At the r2SCAN + Kubo-Greenwood on PBEsol geometries level, randomly placed Si atoms on W sites in W (Im-3m) (3.0 per 100 lattice sites, atoms at rest, averaged over directions) (remark: not checked against measurements; spin-orbit coupling, which is left out, would probably raise it) shows an electrical resistivity in the T → 0 limit of 26.3 μΩ·cm and a ρ_res/c (c = defect concentration) of 8.8 μΩ cm per % of sites.